| formula | case | theory | ¹³C Fermi contact term a [MHz] | dipolar ¹³C hyperfine coupling constant T (A∥ = a_iso + 2T) [MHz] | Voronoi atomic spin population ρ [electrons] |
|---|---|---|---|---|---|
| 4H-silicon carbide | carbon-oxygen pair (C_i–O_i), 4H polytype, charge -1, spin 1/2, about Cs symmetry, nucleus: C with 4 Si at 1.84 to 1.91 Å, 2.74 Å from the atom with the most spin, mean of 2 alike | PBEsol on HSE06 geometries | 30.7 | 2.75 | 0.030 |